First-principles data

We ran r²SCAN on hexagonal Ga$_{4}$MgSr (P6/mmm) and found that its density of states within about 0.2 eV of the Fermi level is 0.419 states/eV per atom.
When the (010) surface of ScHf2Zr3N6 (C2/m) (4.8 Å film) is calculated with PBEsol, the density of states within about 0.2 eV of the Fermi level is 0.549 states/eV per atom.
When a (001) film of Mg2Zr2Zn (about 10 Å thick (on the ordered crystal's own axes), with In for the outermost Mg) is calculated with optB88-vdW, the density of states within about 0.2 eV of the Fermi level is 1.134 states/eV per atom.
We ran PBEsol on the (100) face of tetragonal SnMg$_{2}$SrSi (I4mm) (9.2 Å thick film) and found that its density of states within about 0.2 eV of the Fermi level is 0.414 states/eV per atom.
We ran vdW-DF3-opt1 on the (100) face of tetragonal Co$_{2}$YBGe (I4mm) (5.6 Å thick film) and found that its density of states within about 0.2 eV of the Fermi level is 0.792 states/eV per atom.
When the (100) face of tetragonal Co$_{2}$CaP$_{2}$ (P4/nmm) (15.4 Å thick film) is calculated with HSE06, the density of states within about 0.2 eV of the Fermi level is 0.309 states/eV per atom.
We ran HISS on the (110) surface of Ba4CaAg (P4/mmm) (11.6 Å film) and found that its density of states within about 0.2 eV of the Fermi level is 1.086 states/eV per atom.
When TiPtGe2 (Pmc21) is calculated with r2SCAN+rVV10, the density of states within about 0.2 eV of the Fermi level is 0.499 states/eV per atom.
We ran PBEsol on tetragonal Ir$_{2}$BaBAs (I4mm) and found that its density of states within about 0.2 eV of the Fermi level is 0.276 states/eV per atom, its shear modulus (Hill average) is 62.56 GPa, its Young's modulus (Hill average) is 155.9 GPa, its elastic constant C11 is 243.2 GPa, its elastic constant C12 is 99.99 GPa and its elastic constant C13 is 51.78 GPa.
When the (100) face of perovskite lanthanum titanium trioxide (Pnma) (11.2 Å thick film) is calculated with HISS, the density of states within about 0.2 eV of the Fermi level is 0.307 states/eV per atom.
We ran r2SCAN+D3(BJ) on the (100) face of orthorhombic Rh$_{5}$Ge$_{2}$Si (Pbam) (5.4 Å thick film) and found that its density of states within about 0.2 eV of the Fermi level is 0.844 states/eV per atom.
When the (110) face of tetragonal Hf$_{3}$Sb (I$\bar{4}$) (15.7 Å thick film) is calculated with HSE06, the density of states within about 0.2 eV of the Fermi level is 0.558 states/eV per atom.
When a (100) slab of ScGeO (thickness ≈ 7 Å, indices referred to the ordered cell, Bi substituted for the outermost Sc) is calculated with HISS, the density of states within about 0.2 eV of the Fermi level is 0.170 states/eV per atom.
When the (11$\bar{2}$0) face of corundum-type vanadium sesquioxide (R$\bar{3}$c) (9.5 Å thick film) is calculated with r2SCAN+D3(BJ), the density of states within about 0.2 eV of the Fermi level is 0.357 states/eV per atom, the spin polarisation near the Fermi level is 100 % and the largest spin moment on one atom is 1.838 μB.
We ran HSE06 on a (100) slab of Fe$_{10}$Si (≈10 Å thick, Fe → Ni substitution at the outermost Fe sites) and found that its density of states within about 0.2 eV of the Fermi level is 0.286 states/eV per atom, its spin polarisation near the Fermi level is -29.53 % and its largest spin moment on one atom is 3.199 μB.
When the (100) face of tetragonal Pd$_{2}$Ca$_{4}$N (I4/mmm) (11.7 Å thick film) is calculated with r²SCAN (remark: doubtful: the k-mesh, or the interpolation on it, may be too coarse), the density of states within about 0.2 eV of the Fermi level is 0.417 states/eV per atom.